Computed values

When Ge<sub>Sb</sub> in NiAs-type nickel monoantimonide (1/16 substitution) is calculated with r2SCAN meta-GGA, the average DOS within approximately ±0.4 eV of the Fermi level is 0.472 states/eV per atom.